orthorhombic CuGaO2 (Cmc21, #36), +1.6% uniaxial strain along [001], other dimensions held by rev-vdW-DF2 -> mean distance to the nearest neighbour 1.894 Å, shortest distance from Ga to its first shell of neighbours 1.842 Å, longest distance from Ga to its first shell of neighbours 1.996 Å